Q: What does DFT (LDA) give for AlB₂BiO₆ (C2) (remark: doubtful: it includes the strain energy of another functional's geometry)?
A: The energy of mixing from BiB3O6 and BiAl3O6 in the C2 structure is -7.925 meV/atom.